Calculated properties

crystal & system & theory & remark & zero phonon line (hole capture at charge +1) [eV] & relaxation energy (hole capture at charge +1) [eV] & mean phonon energy (hole capture at charge +1) [meV] & classical barrier to nonradiative capture (hole capture at charge +1) [eV] & emission width at 300 K (hole capture at charge +1) [eV] \\
\hline
4H-SiC & substitutional Na on the C site (NaC), 2b site, CN = 4 (Si), d_avg = 1.88 Å & r²SCAN with HSE06 band edges & a lower state may be missing & 1.71 & 0.39 & 57 & 1.11 & 0.39 \\